Calculated properties

Formula	Case	Theory	Epitaxial strain on GaN(0001) (best simple match) [%]	Lattice mismatch strain on GaN(0001) (best symmetry-preserving match) [%]	Epitaxial strain on GaN(0001) (best simple symmetry-preserving lattice match) [%]	Area of the smallest interface cell matching the GaN(0001) substrate to within 2% [Å²]
B20 ruthenium monosilicide	substrate: GaN(0001)	DFT (r2SCAN)	4.3	4.3	4.3	114